{"formula": "MnCaSi", "sg": "P4/nmm", "case": "Ga atom occupying a Si lattice site (Ga_Si), 1-in-8 replacement", "xc": "SevenNet-0 (machine-learned potential)", "substitution energy [eV]": 0.73}
{"formula": "NbGeSb", "sg": "P4/nmm", "case": "As substituting for Sb, 1 in 8", "xc": "PBEsol", "substitution energy [eV]": -0.14}
{"formula": "WCu2P2Cl2", "case": "Nb atom occupying a W lattice site (Nb_W) in a sheet, 1-in-4 replacement", "xc": "PBEsol", "substitution energy [eV]": -1.11}
{"formula": "Pb3La5", "sg": "P63/mcm", "case": "Sr atom occupying a La lattice site (Sr_La) (8-fold site), 1-in-20 replacement", "xc": "MACE-MPA-0 (machine-learned potential)", "substitution energy [eV]": 0.24}
{"formula": "beta-BiI", "sg": "C2/m", "case": "Se atom occupying an I lattice site (Se_I) (site 1 of 2), 1-in-12 replacement", "xc": "PBE+D3(BJ)", "remark": "doubtful", "substitution energy [eV]": 0.96}
{"formula": "ordered In0.5Ga0.5N", "sg": "Cm", "case": "Si atom occupying a Ga lattice site (Si_Ga) (site 2 of 3), 1-in-9 replacement", "xc": "r2SCAN+D3(BJ)-ATM", "substitution energy [eV]": -0.45}
{"formula": "ordered Ga0.5Al0.5Bi", "sg": "P-4m2", "case": "Ge atom occupying a Ga lattice site (Ge_Ga), 1-in-8 replacement", "xc": "PET-MAD-S 1.6 (machine-learned potential)", "substitution energy [eV]": 0.58}
{"formula": "ordered In1.5Al0.5O3", "sg": "R3", "case": "Cd atom occupying an In lattice site (Cd_In) (site 1 of 3), 1-in-12 replacement", "xc": "LDA", "substitution energy [eV]": 3.06}
{"formula": "ordered Pd2Ge0.5Si0.5", "sg": "P-6", "case": "As atom occupying a Ge lattice site (As_Ge) (site 3 of 3), 1-in-6 replacement", "xc": "PET-OMAD-S (machine-learned potential)", "substitution energy [eV]": 0.59}
{"formula": "Bi4Sb2Te9", "sg": "P-1", "case": "Sn substituting for Sb, 1 in 4", "xc": "PET-MAD-S 1.6 (machine-learned potential)", "remark": "doubtful: it includes the strain energy of another functional's geometry", "substitution energy [eV]": -0.23}
{"formula": "Ga2Al3P4As", "sg": "Cm", "case": "Zn substituting for Al (site 2 of 3), 1 in 9", "xc": "LDA", "remark": "doubtful: it includes the strain energy of another functional's geometry", "substitution energy [eV]": 1.38}
{"formula": "ordered Sc0.5In0.5N", "sg": "P4/mmm", "case": "Si atom occupying an In lattice site (Si_In), 1-in-8 replacement", "xc": "PET-OMat-S (machine-learned potential)", "substitution energy [eV]": -1.15}
{"formula": "ordered Si0.5Ge0.25Sn0.25", "sg": "P-4m2", "case": "As atom occupying a Sn lattice site (As_Sn), 1-in-8 replacement", "xc": "LDA", "remark": "doubtful: it includes the strain energy of another functional's geometry", "substitution energy [eV]": 0.29}
{"formula": "Al2InAs3", "sg": "P3m1", "case": "Mg atom occupying an Al lattice site (Mg_Al) (site 1 of 2), in-plane biaxial strain of -1%, (0001) orientation (pseudocubic {111}), 1-in-8 substitution", "xc": "PBE", "substitution energy [eV]": 0.49}
{"formula": "C3Si", "sg": "P3m1", "case": "In substituting for Si, 1 in 9", "xc": "LDA", "remark": "doubtful: it includes the strain energy of another functional's geometry", "substitution energy [eV]": 5.73}
{"formula": "In", "sg": "Im-3m", "case": "Cd substituting for In, 1 in 32", "xc": "PBE", "remark": "doubtful: it includes the strain energy of another functional's geometry", "substitution energy [eV]": -0.03}